Simulation summary

| formula | space group | functional | mean electronic relative permittivity | long-wavelength refractive index (mean over directions) |
|---|---|---|---|---|
| triclinic SrAs₂SeS₃ | P1 | r²SCAN | 6.317 | 2.513 |